Calculated properties

Calculations on rhombohedral Cu3SrSe3 (R-3) with DFT-r2SCAN yield an interband imaginary permittivity ε″ at 3 eV of 2.5 and an interband imaginary permittivity ε″ at 5 eV of 5.5.
With DFT-r2SCAN, we obtain for tetragonal Zn2ZrSc (P4/mmm) an interband imaginary permittivity ε″ at 0.5 eV of 18, an interband imaginary permittivity ε″ at 0.75 eV of 19, an interband imaginary permittivity ε″ at 1 eV of 21, an interband imaginary permittivity ε″ at 1.25 eV of 23, an interband imaginary permittivity ε″ at 1.5 eV of 24 and an interband imaginary permittivity ε″ at 2 eV of 22.
Calculations on Hf3Te4 (C2/m) with r2SCAN+rVV10 yield an interband imaginary permittivity ε″ at 0.5 eV of 31, an interband imaginary permittivity ε″ at 0.75 eV of 38, an interband imaginary permittivity ε″ at 1 eV of 23, an interband imaginary permittivity ε″ at 1.25 eV of 13, an interband imaginary permittivity ε″ at 1.5 eV of 8.0 and an interband imaginary permittivity ε″ at 2 eV of 6.2.
With DFT-r2SCAN, we obtain for hexagonal In3Cu2Y (P6/mmm) an interband imaginary permittivity ε″ at 3 eV of 16 and an interband imaginary permittivity ε″ at 5 eV of 5.8.
Calculations on tetragonal HfGeSe (P4/nmm) with DFT-r2SCAN yield an interband imaginary permittivity ε″ at 3 eV of 13 and an interband imaginary permittivity ε″ at 5 eV of 14.
Calculations on tetragonal Ir3RhY2Si4 (P-4m2) with DFT-r2SCAN yield an interband imaginary permittivity ε″ at 3 eV of 10 and an interband imaginary permittivity ε″ at 5 eV of 8.0.
With DFT-r2SCAN, we obtain for tetragonal Pt2FeSc (P4/mmm) an interband imaginary permittivity ε″ at 3 eV of 21 and an interband imaginary permittivity ε″ at 5 eV of 9.6.
With DFT-r2SCAN, we obtain for tetragonal AlPt6Ge (P4/mmm) an interband imaginary permittivity ε″ at 0.5 eV of 11, an interband imaginary permittivity ε″ at 0.75 eV of 15, an interband imaginary permittivity ε″ at 1 eV of 18, an interband imaginary permittivity ε″ at 1.25 eV of 28, an interband imaginary permittivity ε″ at 1.5 eV of 32 and an interband imaginary permittivity ε″ at 2 eV of 40.
Calculations on orthorhombic Pt6Pd6Ca (Immm) with DFT-r2SCAN yield an interband imaginary permittivity ε″ at 0.5 eV of 137, an interband imaginary permittivity ε″ at 0.75 eV of 80, an interband imaginary permittivity ε″ at 1 eV of 54, an interband imaginary permittivity ε″ at 1.25 eV of 41, an interband imaginary permittivity ε″ at 1.5 eV of 28 and an interband imaginary permittivity ε″ at 2 eV of 17.
With DFT-r2SCAN, we obtain for cubic IrMnZrHf (F-43m) an interband imaginary permittivity ε″ at 0.5 eV of 42, an interband imaginary permittivity ε″ at 0.75 eV of 27, an interband imaginary permittivity ε″ at 1 eV of 24, an interband imaginary permittivity ε″ at 1.25 eV of 24, an interband imaginary permittivity ε″ at 1.5 eV of 26 and an interband imaginary permittivity ε″ at 2 eV of 21.
With DFT-r2SCAN, we obtain for cubic AlCo2Sc (Fm-3m) an interband imaginary permittivity ε″ at 3 eV of 13 and an interband imaginary permittivity ε″ at 5 eV of 12.
With DFT-r2SCAN, we obtain for Ni4CuAl2 (P21/m) an interband imaginary permittivity ε″ at 0.5 eV of 76, an interband imaginary permittivity ε″ at 0.75 eV of 40, an interband imaginary permittivity ε″ at 1 eV of 30, an interband imaginary permittivity ε″ at 1.25 eV of 26, an interband imaginary permittivity ε″ at 1.5 eV of 22 and an interband imaginary permittivity ε″ at 2 eV of 17.
With DFT-r2SCAN, we obtain for tetragonal GaNi4Sr2Ge3 (P-4m2) an interband imaginary permittivity ε″ at 3 eV of 7.0 and an interband imaginary permittivity ε″ at 5 eV of 6.3.
Calculations on monoclinic NiNSe (P21/c) with r2SCAN+rVV10 yield an interband imaginary permittivity ε″ at 0.5 eV of 27, an interband imaginary permittivity ε″ at 0.75 eV of 22, an interband imaginary permittivity ε″ at 1 eV of 21, an interband imaginary permittivity ε″ at 1.25 eV of 18, an interband imaginary permittivity ε″ at 1.5 eV of 17 and an interband imaginary permittivity ε″ at 2 eV of 10.
Calculations on tetragonal Al4Ce (I4/mmm) with DFT-r2SCAN yield an interband imaginary permittivity ε″ at 0.5 eV of 65, an interband imaginary permittivity ε″ at 0.75 eV of 54, an interband imaginary permittivity ε″ at 1 eV of 45, an interband imaginary permittivity ε″ at 1.25 eV of 34, an interband imaginary permittivity ε″ at 1.5 eV of 27 and an interband imaginary permittivity ε″ at 2 eV of 25.
With DFT-r2SCAN, we obtain for orthorhombic In3Ba2Ge (Pmm2) an interband imaginary permittivity ε″ at 0.5 eV of 20, an interband imaginary permittivity ε″ at 0.75 eV of 16, an interband imaginary permittivity ε″ at 1 eV of 11, an interband imaginary permittivity ε″ at 1.25 eV of 13, an interband imaginary permittivity ε″ at 1.5 eV of 18 and an interband imaginary permittivity ε″ at 2 eV of 17.